First-principles data

We ran HSE06-D3(BJ)//r²SCAN+rVV10 on the reaction O-[C6H15Si]* + MoCl5 → O-MoCl4* + [C6H15Si]Cl at a full inhibitor layer of (tert-butyl)(dimethylamino)dimethylsilane (bound by SiMe2(tBu)(NMe2) + H* → SiC6H15* + C2H7N; 2.1 per nm²) on amorphous SiO2 with 4.1 OH per nm² (1.45 nm² cell) (remark: not checked against measurements; one patch of a glass that a learned potential made; the slab has a lower form) and found that its ΔE$_{r}$ for forming the adsorbed products from the non-interacting reactants is 1.09 eV and its reaction energy between isolated reactants and isolated products is 0.10 eV.